| Crystal | Space group | Functional | Result | measured |
|---|---|---|---|---|
| rhombohedral CrBr<sub>3</sub> | - | r2SCAN+U+rVV10 | T<sub>C</sub> 56 K; T<sub>ord</sub> (mean field) 91 K; θ<sub>CW</sub> 91 K; bandwidth of spin-wave excitations 27 meV; quadratic spin-wave dispersion coefficient 42 meV Å²; exchange stiffness A 0.48 pJ/m | Curie temperature 32.56 K (NMR), Curie-Weiss temperature 47 K (single crystal, magnetic balance) |
| C<sub>11</sub>H<sub>16</sub>Cl<sub>2</sub>HgN<sub>4</sub> | P-1 | r2SCAN with spin–orbit coupling | VB spin splitting 0.00 meV; valence-band linear Rashba/Dresselhaus spin-splitting coefficient 0.00 eV Å; conduction-band spin splitting 0.00 meV; spin-splitting coefficient α<sub>CB</sub> 0.00 eV Å | - |
| La<sub>2</sub>NiGa<sub>7</sub> | P4mm | r2SCAN | minimum nickel–gallium bond distance d<sub>min</sub> 2.35 Å; nearest-neighbour Ga–Ga distance 2.48 Å; minimum lanthanum–gallium bond distance d<sub>min</sub> 3.21 Å | - |
| RbSr<sub>2</sub>NbO<sub>5</sub> | Immm | r2SCAN | mean Bader effective charge Q<sub>B</sub> of Rb 0.83 e; mean Bader effective charge Q<sub>B</sub> of Sr 1.58 e; mean Bader effective charge Q<sub>B</sub> of Nb 2.83 e; mean Bader effective charge Q<sub>B</sub> of O -1.36 e | - |
| CsRhF6 | R-3 | r2SCAN | minimum rhodium–fluorine bond distance d<sub>min</sub> 1.87 Å; minimum cesium–fluorine bond distance d<sub>min</sub> 3.10 Å | - |
| Na<sub>4</sub>Sc<sub>3</sub>AlO<sub>8</sub> | R-3m | r2SCAN shifted to the HSE06 gap | long-wavelength limit of the optical refractive index n<sub>∞</sub> 1.81; optical permittivity ε<sub>opt</sub> 3.27; index of refraction at 589 nm 1.83; long-wavelength birefringence 0.094; 589 nm birefringence 0.101; constringence 43 | - |
| C<sub>2</sub>H<sub>10</sub>Cl<sub>2</sub>N<sub>2</sub> | P2<sub>1</sub>/c | r2SCAN+rVV10 shifted to the HSE06 gap | principal refractive index at 589 nm (11° from a) 1.65; refractive index along the b axis at 589 nm 1.66; refractive index (589 nm, 12° from c) 1.68 | - |
| Ta<sub>2</sub>Co<sub>3</sub>Ni<sub>2</sub> | C2/m | r2SCAN | g(E<sub>F</sub>) 0.62 per eV per atom | - |